[r²SCAN+U] WBiO2 [R-3m]: magnetic moment = 0.00 Bohr magnetons per atom
[r²SCAN+rVV10 with HSE06 band edges] ZrHf3S8 [R-3m], Zr_i defect (remark: further charges may be stable): emission linewidth at 300 K for hole capture by the +3 charge state = 0.34 eV
[r²SCAN] MoWZr [Imma], (1 1 0) surface, top layer half a layer of WMo, then Zr: specific surface energy = 3.04 J/m2
[HSE06] In3GaP4 [P-43m], C on P's site: acceptor ionization energy (0/-) = 0.05 eV, charge-state transition level (0/-) under the CBM = 1.52 eV
[r²SCAN] WTa3 [Cmcm], (1 1 0) surface, top layer TaW, then 2 Ta: WF = 4.11 eV
[r²SCAN+rVV10] Ti0.233Zr0.767S3 [P21/m], random alloy: enthalpy of formation = -1.37 eV atom⁻¹
[r²SCAN] Sc3ZrN4 [Cmmm], (201) surface, ending in Sc3ZrN4 over Sc3ZrN4: half the trace of the surface stress tensor (tensile positive) = 3.0 N/m
[DD-RSH-CAM] Mg3TeO6 (magnesium orthotellurate) [R-3], Mg_Te defect, Wyckoff site 3a, x = 0, y = 0, z = 0: charge-state transition level (3-/4-) referenced to the VBM = 5.46 eV, charge-state transition level (3-/4-) under the CBM = 1.77 eV